Simulation summary

Mn₂CoNi₅ (Pmmm) / PBEsol / lattice constant a 3.475 Å / lattice constant b 3.533 Å / lattice constant c 6.952 Å / density 8.994 g/cm³ / mean distance to the nearest neighbour 2.454 Å